Simulation summary

PBEsol run on Ti2Rh3 [Immm] finished: N(E) within ~0.2 eV of EF = 0.718 states/eV per atom
LDA run on PdPtGe [P6_3mc] finished: mean atomic volume = 15.4 A^3/atom
HSE06 run on Y3ScO6 [R-3], at 16 GPa finished: relative volume variation = -8.240 %
PBEsol run on PbGe3 [P-4m2] finished: ΔEf = 0.19 eV/atom
N12 run on CoAg4Al3 [R3m], in the ferromagnetic phase finished: N(E) within ~0.4 eV of EF = 0.434 states/eV per atom, spin polarisation in the vicinity of the Fermi level = -12.55 %, max. atomic spin moment ms = 0.506 Bohr magnetons
r2SCAN run on K3Mg2F7 [I4/mmm] (remark: doubtful: two programs disagree under PBEsol) finished: unit-cell parameter c = 21.04 Å
EAM (force field) run on Cu7Ag [P-6m2], -1.5% (10-10) biaxial strain finished: mean atomic volume = 12.4 A^3/atom
PBEsol run on NiPt2Cu4 [R3m] finished: net magnetic moment μ = 0.11 Bohr magnetons per atom
PBEsol run on La2YBiTe2 [Imm2], -2.4% uniaxial deformation along [001] finished: mean atomic volume = 31.8 A^3/atom
PBEsol+DMFT run on delafossite PdCoO2 [R-3m] finished: long-time d-shell moment in the paramagnet (maximum over sites) = 0.068 Bohr magnetons, max. d-shell μ_inst = 1.034 Bohr magnetons, QP mass enhancement = 1.229
PBEsol run on WMo2O6 [C222] finished: ΔEf = -1.45 eV/atom
OFR2 run on MgIn2Se2Te2 [C2] (remark: doubtful: it includes the strain energy of another functional's geometry) finished: ΔEf = -0.67 eV/atom
HSE06+D3(BJ) run on C8H6N2O2Se4 [P-1], +1.6% (100) biaxial strain finished: calculated smallest direct gap = 1.389 eV, directionally averaged hole effective mass (harmonic mean) = 0.537 m0
SevenNet-0 (machine-learned potential) run on Ba4Pb3O10 [I4/mmm] (remark: without LO-TO splitting) finished: highest optical phonon frequency at Γ = 499 cm-1
BLYP run on Ti5Nb [Amm2], -3% strain along [001], no Poisson relaxation finished: N(E) within ~0.2 eV of EF = 1.385 states/eV per atom
HSE06 run on In2Al3As4P [I-4m2] finished: calculated band gap Eg = 1.78 eV
SevenNet-l3i5 (machine-learned potential) run on NbCoNiAl [F-43m], -1.5% (001) biaxial strain finished: mean atomic volume = 13.3 A^3/atom
HSE06+D3 run on HI3 [P2_1/m], external pressure of 4.5 GPa finished: calculated band gap Eg = 0.95 eV
DD-PBE0 run on LaBiIn2O6 [Pmn2_1] finished: calculated smallest direct gap = 4.185 eV, median energy of optical excitations = 8.024 eV
PET-OMAD-S (machine-learned potential) run on GaAlSTeSe [P1] finished: mean atomic volume = 25.9 A^3/atom
SevenNet-l3i5 (machine-learned potential) run on Ag8In2SnPbSb4 [Cmmm] finished: ΔEf = 0.10 eV/atom
HSE06+D3 run on C16H10HgN4S4 [C2], external pressure of 1 GPa finished: calculated smallest direct gap = 3.435 eV
HSE06+D3(BJ) run on TiSeHBr [R3m] finished: calculated band gap Eg = 1.80 eV
r²SCAN+D3(BJ) run on HfSn3S4Se2Te2 [Cm], -2.4% (001) biaxial strain finished: N(E) within ~0.4 eV of EF = 0.198 states/eV per atom, E_strained − E_unstrained = 6.039 meV per atom, average in-plane stress (σxx + σyy)/2 (tensile > 0) = -1.559 GPa